cubic MnCu4Sn (F-43m)
functional: r²SCAN
mean Bader basin volume V_Bader of Mn: 12.5 Å^3
mean Bader basin volume V_Bader of Cu: 12.7 Å^3
mean Bader basin volume V_Bader of Sn: 19.6 Å^3

orthorhombic Nb2RhAu2 (Immm)
functional: r²SCAN
mean Bader basin volume V_Bader of Nb: 13.9 Å^3
mean Bader basin volume V_Bader of Rh: 17.6 Å^3
mean Bader basin volume V_Bader of Au: 18.8 Å^3

trigonal BaSiTeO6 (P-31c)
functional: r²SCAN
mean Bader basin volume V_Bader of Ba: 25.7 Å^3
mean Bader basin volume V_Bader of Si: 2.6 Å^3
mean Bader basin volume V_Bader of Te: 8.7 Å^3
mean Bader basin volume V_Bader of O: 14.7 Å^3

monoclinic Ti4W (P21/m)
functional: r²SCAN
mean Bader basin volume V_Bader of Ti: 14.6 Å^3
mean Bader basin volume V_Bader of W: 25.8 Å^3

hexagonal Mg3Ru3Ga2B (P-62m)
functional: r²SCAN
mean Bader basin volume V_Bader of Mg: 5.1 Å^3
mean Bader basin volume V_Bader of Ru: 20.7 Å^3
mean Bader basin volume V_Bader of Ga: 19.1 Å^3
mean Bader basin volume V_Bader of B: 9.2 Å^3

CaCuAgGe2 (I-4m2)
functional: r²SCAN
mean Bader basin volume V_Bader of Ca: 14.1 Å^3
mean Bader basin volume V_Bader of Cu: 15.9 Å^3
mean Bader basin volume V_Bader of Ag: 20.3 Å^3
mean Bader basin volume V_Bader of Ge: 22.0 Å^3

tetragonal YIrBN (P4/nmm)
functional: r²SCAN
mean Bader basin volume V_Bader of Y: 13.5 Å^3
mean Bader basin volume V_Bader of Ir: 17.5 Å^3
mean Bader basin volume V_Bader of B: 4.9 Å^3
mean Bader basin volume V_Bader of N: 15.8 Å^3

orthorhombic Sc5Rh6In (Cmmm)
functional: r²SCAN
mean Bader basin volume V_Bader of Sc: 10.0 Å^3
mean Bader basin volume V_Bader of Rh: 21.8 Å^3
mean Bader basin volume V_Bader of In: 16.4 Å^3

Li4Ra3P4 (Immm)
functional: r²SCAN
mean Bader basin volume V_Bader of Li: 4.1 Å^3
mean Bader basin volume V_Bader of Ra: 31.1 Å^3
mean Bader basin volume V_Bader of P: 39.7 Å^3

rhombohedral SrCa2PdPt8 (R-3m)
functional: r²SCAN
mean Bader basin volume V_Bader of Sr: 16.8 Å^3
mean Bader basin volume V_Bader of Ca: 12.9 Å^3
mean Bader basin volume V_Bader of Pd: 18.7 Å^3
mean Bader basin volume V_Bader of Pt: 20.3 Å^3

monoclinic TlCeSn2Br8 (P2/m)
functional: r2SCAN+U
mean Bader basin volume V_Bader of Tl: 32.5 Å^3
mean Bader basin volume V_Bader of Ce: 21.4 Å^3
mean Bader basin volume V_Bader of Sn: 24.8 Å^3
mean Bader basin volume V_Bader of Br: 41.9 Å^3

hexagonal Sr5Al5Si (P-6m2)
functional: r²SCAN
mean Bader basin volume V_Bader of Sr: 22.2 Å^3
mean Bader basin volume V_Bader of Al: 28.2 Å^3
mean Bader basin volume V_Bader of Si: 55.3 Å^3

Ca2In3Sn4 (C2/m)
functional: r²SCAN
mean Bader basin volume V_Bader of Ca: 14.9 Å^3
mean Bader basin volume V_Bader of In: 28.7 Å^3
mean Bader basin volume V_Bader of Sn: 31.8 Å^3

monoclinic Ca3Pa2MgAs6 (C2/m)
functional: r2SCAN+rVV10
mean Bader basin volume V_Bader of Ca: 14.1 Å^3
mean Bader basin volume V_Bader of Pa: 20.9 Å^3
mean Bader basin volume V_Bader of Mg: 6.9 Å^3
mean Bader basin volume V_Bader of As: 34.9 Å^3

orthorhombic Zr3Ni4Ge4 (Immm)
functional: r²SCAN
mean Bader basin volume V_Bader of Zr: 13.9 Å^3
mean Bader basin volume V_Bader of Ni: 13.1 Å^3
mean Bader basin volume V_Bader of Ge: 17.7 Å^3

rhombohedral CuZnAl2 (R-3m)
functional: r²SCAN
mean Bader basin volume V_Bader of Cu: 18.4 Å^3
mean Bader basin volume V_Bader of Zn: 17.3 Å^3
mean Bader basin volume V_Bader of Al: 10.8 Å^3

hexagonal Zr4InSbN2 (P-6m2)
functional: r²SCAN
mean Bader basin volume V_Bader of Zr: 14.5 Å^3
mean Bader basin volume V_Bader of In: 29.0 Å^3
mean Bader basin volume V_Bader of Sb: 27.2 Å^3
mean Bader basin volume V_Bader of N: 13.0 Å^3

monoclinic Tl3InGa2I6 (C2/m)
functional: r2SCAN+rVV10
mean Bader basin volume V_Bader of Tl: 33.5 Å^3
mean Bader basin volume V_Bader of In: 31.1 Å^3
mean Bader basin volume V_Bader of Ga: 25.2 Å^3
mean Bader basin volume V_Bader of I: 48.0 Å^3

RbTlIn2Br4 (P2/m)
functional: r2SCAN+rVV10
mean Bader basin volume V_Bader of Rb: 28.4 Å^3
mean Bader basin volume V_Bader of Tl: 33.8 Å^3
mean Bader basin volume V_Bader of In: 32.2 Å^3
mean Bader basin volume V_Bader of Br: 41.6 Å^3

rhombohedral As2Se2S (R3m)
functional: r2SCAN+rVV10
mean Bader basin volume V_Bader of As: 16.8 Å^3
mean Bader basin volume V_Bader of Se: 25.6 Å^3
mean Bader basin volume V_Bader of S: 25.9 Å^3

CuNiSbSe3 (P212121)
functional: r²SCAN
mean Bader basin volume V_Bader of Cu: 14.4 Å^3
mean Bader basin volume V_Bader of Ni: 13.6 Å^3
mean Bader basin volume V_Bader of Sb: 25.3 Å^3
mean Bader basin volume V_Bader of Se: 25.2 Å^3

tetragonal Ag2ZnGeTe4 (I-42m)
functional: r2SCAN+rVV10
mean Bader basin volume V_Bader of Ag: 24.7 Å^3
mean Bader basin volume V_Bader of Zn: 17.7 Å^3
mean Bader basin volume V_Bader of Ge: 21.1 Å^3
mean Bader basin volume V_Bader of Te: 38.1 Å^3

MnIn2AlSe6 (C2/c)
functional: r2SCAN+rVV10
mean Bader basin volume V_Bader of Mn: 11.8 Å^3
mean Bader basin volume V_Bader of In: 20.6 Å^3
mean Bader basin volume V_Bader of Al: 5.5 Å^3
mean Bader basin volume V_Bader of Se: 30.8 Å^3

trigonal Ba2SrTe3 (P-3m1)
functional: r2SCAN+rVV10
mean Bader basin volume V_Bader of Ba: 29.4 Å^3
mean Bader basin volume V_Bader of Sr: 21.2 Å^3
mean Bader basin volume V_Bader of Te: 55.4 Å^3